Calculated properties

1. zirconium vanadium selenide Zr2VSe6, Br_Se defect in a sheet, sublattice concentration 1/24: PBEsol unit-cell parameter a 6.250 Å, height difference Δz between the highest and lowest atoms 3.230 Å, mean dopant–neighbour distance over the 3 closest atoms 2.776 Å, areal strain based on area per atom 0.673 %
2. SnPb4Se4Te [Cm, No. 8]: HSE06 unit-cell parameter a 7.602 Å, lattice constant b 4.389 Å, lattice parameter c 18.11 Å, D_calc 7.723 g cm⁻³, mean nearest-neighbour (NN) spacing 3.080 Å, lattice angle β of the conventional cell 98.05 °
3. Au-Cu compound AuCu4 [C2/m, No. 12]: r²SCAN unit-cell parameter a 8.317 Å, lattice constant b 3.683 Å, lattice parameter c 5.881 Å
4. In8As7Sb [P-4m2], Ti substituting for In (next to 3 As and 1 Sb), 1 in 16: r²SCAN unit-cell parameter a 8.680 Å, lattice parameter c 6.174 Å, mean dopant–neighbour distance over the 4 closest atoms 2.581 Å, per-atom volume change ΔV/V_0 -0.805 %
5. NiAs-type aluminium arsenide [P63/mmc, No. 194], S_As defect, S doping level: 8.33%: r²SCAN unit-cell parameter a 3.731 Å, lattice parameter c 5.954 Å, mean dopant–neighbour distance over the 6 closest atoms 2.638 Å, per-atom volume change ΔV/V_0 -0.629 %
6. calcium cobalt nickel nitride Ca2CoNiN2 [Pmmm, No. 47], Os_Co defect, sublattice concentration 1/4: r²SCAN (remark: doubtful: the cells may be in different spin or electronic states, so their differences needn't come from the stated change) unit-cell parameter a 3.630 Å, lattice constant b 3.524 Å, lattice parameter c 7.045 Å, mean dopant–neighbour distance over the 2 closest atoms 1.852 Å, per-atom volume change ΔV/V_0 3.429 %
7. Fe-Co-Pt-Ni compound Fe6Co3Pt4Ni3 [Cmmm, No. 65], Ir_Co defect (next to 8 Fe and 4 Pt), sublattice concentration 1/6: r²SCAN unit-cell parameter a 7.311 Å, lattice constant b 7.416 Å, lattice parameter c 7.476 Å, mean dopant–neighbour distance over the 12 closest atoms 2.683 Å, per-atom volume change ΔV/V_0 1.009 %
8. Cd7Se6Te [R3m, No. 160], Bi_Cd defect (site 5 of 7), sublattice concentration 1/21: r²SCAN unit-cell parameter a 4.406 Å, lattice parameter c 75.39 Å, mean dopant–neighbour distance over the 4 closest atoms 2.913 Å, per-atom volume change ΔV/V_0 1.355 %
9. copper indium gallium selenide Cu3In2GaSe6 [C2, No. 5], Cd_Cu defect (site 2 of 4), sublattice concentration 1/6: r²SCAN unit-cell parameter a 8.205 Å, lattice constant b 11.66 Å, lattice parameter c 13.03 Å, mean dopant–neighbour distance over the 4 closest atoms 2.669 Å, per-atom volume change ΔV/V_0 4.279 %
10. Cr-Pt compound CrPt5 [Amm2, No. 38], Mo_Cr defect, sublattice concentration 1/6: PBEsol unit-cell parameter a 4.535 Å, lattice constant b 8.219 Å, lattice parameter c 4.744 Å, mean dopant–neighbour distance over the 12 closest atoms 2.749 Å, per-atom volume change ΔV/V_0 0.438 %
11. zirconium orthogermanate [I41/a, No. 88]: HSE06 unit-cell parameter a 4.863 Å, lattice parameter c 10.55 Å, D_calc 6.065 g cm⁻³, mean nearest-neighbour (NN) spacing 1.829 Å, shortest interatomic distance 1.767 Å; vs experiment: a = 4.87, c = 10.57 Å (scheelite type)
12. beta-Y2Si2O7 [C2/m], Ca substituting for Y, 1 in 6: r²SCAN unit-cell parameter a 6.850 Å, lattice constant b 9.113 Å, lattice parameter c 4.744 Å, mean dopant–neighbour distance over the 6 closest atoms 2.364 Å, per-atom volume change ΔV/V_0 1.095 %